Calculated properties

crystal, symmetry, system, theory, calculated smallest direct gap [eV], energy relative to the unstrained cell [meV/atom], shear stress [GPa]
Al2 As1 B2 P3, P3m1, +1.5% [0001]/[11-20] shear strain, HISS, 1.446, 0.619, 0.818